DFT results

* reaction NH2* → NH* + H* on Ru(0001) precovered with 9.8 NH per nm², supercell area of 1.02 nm²: rev-vdW-DF2 (remark: this method missed its lab check on clean surfaces' barriers; the barrier may be too high, as the path starts above the reactants' lowest state) reverse activation energy relative to the separately adsorbed products 1.07 eV, transition-state destabilisation relative to the clean surface, both energies referenced to the gas (positive = less stable) 1.22 eV
* reaction cyclo[C(CCH)CHCHCHCHCH]* → cyclo[C(CCH)CCHCHCHCH]* + H* on Mo(110) precovered with 10.7 O per nm², supercell area of 1.12 nm²: RPBE//rev-vdW-DF2 (remark: the layer rearranges into a higher form than its reference, and a lower one may exist; the layer rearranges into a lower form than its reference; the layer has a lower arrangement that the search missed) reverse activation energy relative to the separately adsorbed products 0.96 eV
* reaction OH* → H* + O* on Co/Si-terminated CoSi(100) precovered with 15.4 Si per nm², supercell area of 1.17 nm²: optB88-vdW//rev-vdW-DF2 (remark: the same calculation in rev-vdW-DF2 missed its lab check on clean surfaces' barriers; the surface itself rearranges; the layer rearranges into a higher form than its reference, and a lower one may exist; the barrier may be too high, as the path starts above the reactants' lowest state) reverse activation energy relative to the separately adsorbed products 1.86 eV
* the reaction TiCl3* → TiCl2* + Cl* on Si-terminated C54-TiSi2(111) precovered with 13.2 Si per nm², 1.36 nm² cell: optB88-vdW//rev-vdW-DF2 (remark: the same calculation in rev-vdW-DF2 missed its lab check on clean surfaces' barriers; the surface itself rearranges; an adsorbed state may be short-lived; the search may have missed a lower arrangement of the layer) reverse activation energy relative to the separately adsorbed products 0.83 eV
* O3* → O2* + O* on Rh(111) with 9.9 × 10¹⁴ O atoms/cm² present beforehand, supercell area of 1.01 nm²: r2SCAN+rVV10//rev-vdW-DF2 (remark: the same calculation in rev-vdW-DF2 missed its lab check on clean surfaces' barriers; the layer rearranges into a higher form than its reference, and a lower one may exist; the saddle has no imaginary mode on a rigid slab; the search may have missed a lower arrangement of the layer; the slab's lower magnetic state isn't used) reverse activation energy relative to the separately adsorbed products 1.98 eV
* reaction SiCl* → Cl* + Si* on Si-terminated tetragonal MoSi2(112) precovered with 4.8 Si per nm², supercell area of 1.24 nm²: r2SCAN+rVV10//rev-vdW-DF2 (remark: the same calculation in rev-vdW-DF2 missed its lab check on clean surfaces' barriers; an adsorbed state may be short-lived; the barrier may be far too high, as the path may not begin at the reactant's lowest pose; the surface itself rearranges; a lower path, on which other bonds change too, may exist) reverse activation energy relative to the separately adsorbed products 1.21 eV
* O2* dissociation to 2 O* on Ir(111) pre-covered with 9.7 O atoms/nm², supercell area of 1.03 nm²: r2SCAN+rVV10//rev-vdW-DF2 (remark: the same calculation in rev-vdW-DF2 missed its lab check on clean surfaces' barriers; the barrier may be too high, as the path starts above the reactants' lowest state; the layer rearranges into a higher form than its reference, and a lower one may exist; the search may have missed a lower arrangement of the layer) reverse activation energy relative to the separately adsorbed products 1.83 eV, transition-state destabilisation relative to the clean surface, both energies referenced to the gas (positive = less stable) 1.22 eV